the gas-phase abstraction RhH(CO)4 + Cl → Rh(CO)4 + HCl | ωB97X-D3(BJ) | q_Rh (Hirshfeld, product 1) 0.12 e | d(Cl–H) of the new bond in the second product 1.28 Å | Mayer bond order of the new Cl-H bond in the second product 0.99 | q_Hirshfeld(Cl) in product 2 -0.13 e
gas-phase abstraction Rh(MeCp)(chd) + Br → Rh(cyclo[CH2CHCHCHCHCH])(MeCp) + HBr, chd: 1,3-cyclohexadiene | ωB97X-D3(BJ) | q_Rh (Hirshfeld, product 1) 0.30 e | d(Br–H) of the new bond in the second product 1.42 Å | Mayer bond order of the new Br-H bond in the second product 0.99 | q_Hirshfeld(Br) in product 2 -0.10 e
the gas-phase abstraction RhCl3 + GeH3 → RhCl2 + GeH3Cl | ωB97X-D3(BJ) | q_Rh (Hirshfeld, product 1) 0.49 e | d(Ge–Cl) of the new bond in the second product 2.15 Å | Mayer bond order of the new Ge-Cl bond in the second product 1.01 | q_Hirshfeld(Ge) in product 2 0.33 e